Simulation summary

Formula	Space group	Case	Theory	Remark	Result
2H-WSe2	P63/mmc	Tm on W's site	r²SCAN+rVV10 with HSE06 band edges	further charges may be stable	unpaired electrons outside 4f shells (charge 0) 1; unpaired electrons outside 4f shells (charge -1) 0.00
M-type holmium orthotantalate	-	Mg_Ho	r²SCAN with HSE06 band edges	-	unpaired electrons outside 4f shells (charge +3) 0.00; unpaired electrons outside 4f shells (charge +2) 1; unpaired electrons outside 4f shells (charge +1) 0.00; unpaired electrons outside 4f shells (charge -1) 0.00
B-type dysprosium sesquioxide	-	Ca_Dy, site 4i at 0.47 0 0.19	r²SCAN with HSE06 band edges	-	unpaired electrons outside 4f shells (charge +1) 0.00; unpaired electrons outside 4f shells (charge 0) 1; unpaired electrons outside 4f shells (charge -1) 0.00
triclinic KNa₂P₃O₉	P1̄, no. 2	Tb_Na, site 2i at 0.23 0.93 0.83	r²SCAN with HSE06 band edges	further charges may be stable	unpaired electrons outside 4f shells (charge +2) 0.00; unpaired electrons outside 4f shells (charge +1) 1
monoclinic PrHo₃S₆	P2₁/m, no. 11	Zr_Pr	r²SCAN with HSE06 band edges	further charges may be stable	unpaired electrons outside 4f shells (charge +1) 0.00; unpaired electrons outside 4f shells (charge 0) 1
monoclinic Rb₄ThMo₄O₁₆	C2/c, no. 15	Ho_Th	r²SCAN with HSE06 band edges	-	unpaired electrons outside 4f shells (charge +1) 0.00; unpaired electrons outside 4f shells (charge 0) 1; unpaired electrons outside 4f shells (charge -1) 0.00
ZnRh2O4	Fd-3m	Gd on Zn's site	r²SCAN with HSE06 band edges	further charges may be stable	unpaired electrons outside 4f shells (charge +1) 0.00; unpaired electrons outside 4f shells (charge 0) 1
monoclinic LiGaSi₂O₆	C2/c, no. 15	Nd_Li	r²SCAN with HSE06 band edges	further charges may be stable; The perfect crystal gains by a distortion that a defect or a carrier set off in another calculation, so it is probably unstable at 0 K, and these numbers are for the undistorted form	unpaired electrons outside 4f shells (charge +2) 0.00; unpaired electrons outside 4f shells (charge +1) 1
Sr2Hf3O8	C2/m	Tm on Sr's site	r²SCAN with HSE06 band edges	further charges may be stable	unpaired electrons outside 4f shells (charge +1) 0.00; unpaired electrons outside 4f shells (charge 0) 1
orthorhombic TbErAg₂Se₄	Cmm2, no. 35	Zr_Er	r²SCAN with HSE06 band edges	further charges may be stable	unpaired electrons outside 4f shells (charge +1) 0.00; unpaired electrons outside 4f shells (charge 0) 1
rhombohedral magnesium orthotellurate (Mg₃TeO₆)	R3̄, no. 148	Tm_Mg	r²SCAN with HSE06 band edges	further charges may be stable	unpaired electrons outside 4f shells (charge +1) 0.00; unpaired electrons outside 4f shells (charge 0) 1
orthorhombic CsTmZnTe₃	Cmcm, no. 63	Zn_Tm	r²SCAN+rVV10 with HSE06 band edges	further charges may be stable	unpaired electrons outside 4f shells (charge 0) 1; unpaired electrons outside 4f shells (charge -1) 0.00
orthorhombic CsHoCdTe₃	Cmcm, no. 63	Mn_Ho	r²SCAN+rVV10 with HSE06 band edges	-	unpaired electrons outside 4f shells (charge 0) 4; unpaired electrons outside 4f shells (charge -1) 5
KAgHfTe2Se	P21/m, #11	Tb substituting for Ag	r²SCAN+rVV10 with HSE06 band edges	further charges may be stable	unpaired electrons outside 4f shells (charge +2) 0.00; unpaired electrons outside 4f shells (charge +1) 1
monoclinic NaErO₂	C2/c, no. 15	V_Er, site 4e at 0 0.31 0.25	r²SCAN with HSE06 band edges	further charges may be stable	unpaired electrons outside 4f shells (charge +2) 1; unpaired electrons outside 4f shells (charge +1) 0.00; unpaired electrons outside 4f shells (charge -2) 1; unpaired electrons outside 4f shells (charge -3) 0.00
trigonal Ba₂(BO₃)Br	P3̄m1, no. 164	Pr_Ba, site 2d at 1/3 2/3 0.07	r²SCAN with HSE06 band edges	further charges may be stable	unpaired electrons outside 4f shells (charge +1) 0.00; unpaired electrons outside 4f shells (charge 0) 1
rhombohedral Sr₆CaHf(BO₃)₆	R3̄, no. 148	Ho_Ca	r²SCAN with HSE06 band edges	-	unpaired electrons outside 4f shells (charge +1) 0.00; unpaired electrons outside 4f shells (charge 0) 1; unpaired electrons outside 4f shells (charge -1) 0.00
rhombohedral NaSmSe$_2$	R$\bar{3}$m, no. 166	Mg dopant on a Sm site	r²SCAN+rVV10 with HSE06 band edges	-	unpaired electrons outside 4f shells (charge +1) 0.00; unpaired electrons outside 4f shells (charge 0) 1; unpaired electrons outside 4f shells (charge -1) 0.00
monoclinic dysprosium(III) iodate (Dy(IO₃)₃)	P2₁/c, no. 14	Ca_Dy	r²SCAN with HSE06 band edges	-	unpaired electrons outside 4f shells (charge +1) 0.00; unpaired electrons outside 4f shells (charge 0) 1; unpaired electrons outside 4f shells (charge -1) 0.00
cubic NaPrTe₂	Fd3̄m, no. 227	Zr_Pr	r²SCAN+rVV10 with HSE06 band edges	further charges may be stable	unpaired electrons outside 4f shells (charge +1) 0.00; unpaired electrons outside 4f shells (charge 0) 1
trigonal Rb₂TbYO₄	P3̄m1, no. 164	Mg_Tb	r²SCAN with HSE06 band edges	-	unpaired electrons outside 4f shells (charge +1) 0.00; unpaired electrons outside 4f shells (charge 0) 1; unpaired electrons outside 4f shells (charge -1) 0.00
Ca4Ta2O9	P21/c	Tm on Ca's site, site 2d at 0.5 0 0.5	r²SCAN with HSE06 band edges	further charges may be stable	unpaired electrons outside 4f shells (charge +1) 0.00; unpaired electrons outside 4f shells (charge 0) 1
orthorhombic yttrium oxide fluoride (YOF)	Pnma, no. 62	Pm_Y	r²SCAN with HSE06 band edges	further charges may be stable	unpaired electrons outside 4f shells (charge 0) 0.00; unpaired electrons outside 4f shells (charge -1) 1; unpaired electrons outside 4f shells (charge -3) 1; unpaired electrons outside 4f shells (charge -4) 0.00
rhombohedral Na₃SmBr₆	R3̄, no. 148	Hf_Sm	r²SCAN+rVV10 with HSE06 band edges	-	unpaired electrons outside 4f shells (charge +1) 0.00; unpaired electrons outside 4f shells (charge 0) 1; unpaired electrons outside 4f shells (charge -1) 2